Computed values

Crystal & System & Method & Remark & Result \\
\hline
otherwise bare Si(001)-2×1 surface with a full top layer of P atoms & neutral C atom on Si's site, 2.36 nm² surface cell & RPBE//r²SCAN+rVV10 & r2SCAN+rVV10 missed its lab check & layer-9-to-layer-2 segregation energy, negative values favour segregation 0.84 eV; E(layer 3, between dimer rows) − E(layer 9) 0.79 eV; segregation energy from the ninth to the third atomic layer (under a dimer row), negative if favourable -1 eV; fourth-layer segregation energy between the dimer rows, referenced to the ninth layer, negative if favourable 0.46 eV; layer-9-to-layer-4 segregation energy, beneath-dimer-row position, negative values favour segregation -0.59 eV; E$_{seg}$, 9th → 6th layer (negative if favorable) -0.03 eV \\
Cl-covered Si(001)-2×1 & neutral S atom on Si's site, 2.36 nm² cell & HSE06-D3(BJ)//r²SCAN+rVV10 & r2SCAN+rVV10 missed its lab check; its electronic state is in doubt; the dopant has lost some of that site's bonds & layer-9-to-layer-2 segregation energy, negative values favour segregation -0.47 eV \\